Calculated properties

crystal	symmetry	functional	largest spin moment on one atom [μB]
Ti$_3$CoLi$_2$O$_8$	#166	PBE+U	2.680